First-principles data

CaAg₂O₄ (I4₁/a) | r²SCAN+U | density: 5.99 g/cm³ | energy above competing phases: -82 meV/atom